silver scandium selenide (AgScSe₂) (P2₁2₁2₁) by r2SCAN meta-GGA -> Se rms displacement from equilibrium along a, ⟨u_a²⟩^(1/2), at 298 K 0.097 Å, rms displacement of Se along the b axis at 298 K 0.106 Å, Se c-axis RMS displacement at 298 K 0.103 Å
strontium calcium germanide (SrCaGe) (Pnma) by r²SCAN with spin–orbit coupling (remark: The undoped crystal's own electrons and holes change the coefficient by 10 μV/K or more up to 10¹⁸ per cm³ at 600 K and up to 10¹⁹ at 900 K, and the second set's often at heavier doping and lower temperature too. Those values, of which some even have their sign reversed, hang on the gap, and on giving electrons and holes the same relaxation time. r2SCAN usually makes a gap too narrow) -> Seebeck tensor component S_aa at 900 K without doping 20 μV/K
bismuth magnesium tin oxide (Bi₂MgSnO₆) (R3) by r2SCAN meta-GGA -> O c-axis RMS displacement at 298 K 0.086 Å, u_rms of O perpendicular to c at 298 K 0.089 Å
barium palladium gold phosphide (Ba₂PdAuP₂) (P-6m2), 197Au nuclear gamma resonance (NGR) spectrum by r²SCAN+rVV10 -> gold quadrupole splitting Δ 5.32 mm/s, Au-site V_zz 50.2 ×10²¹ V/m², EFG asymmetry (Au) 0.00
intermetallic VRh₆Ir₂ (C2/m) by r2SCAN meta-GGA -> Ir-site V_zz 3.90 ×10²¹ V/m², EFG asymmetry (Ir) 0.37
matlockite-type lanthanum oxychloride, on the r2SCAN structure by G₀W₀@PBE -> calculated direct band gap 6.33 eV
Sc3Ir2Pt (P4/mmm), 193Ir Mössbauer spectrum by r2SCAN meta-GGA -> iridium quadrupole splitting Δ 1.40 mm/s, Ir-site V_zz 9.09 ×10²¹ V/m², EFG asymmetry (Ir) 0.00
spinel Rh₄FeCuS₈ by r2SCAN meta-GGA -> Néel temperature 77 K, T_ord (mean field) 104 K, paramagnetic Curie temperature θ_p -112 K, magnon bandwidth W 12 meV